Calculated properties

formula	system	functional	remark	barrier to hop into a neighbouring Hf vacancy [eV]
Cu on Hf's site in amorphous Hf41Si11N48	mean over sites	PBEsol on r2SCAN geometries	not checked against measurements; a learned potential made the glass; sites were chosen for an easy hop of the host's atom	0.33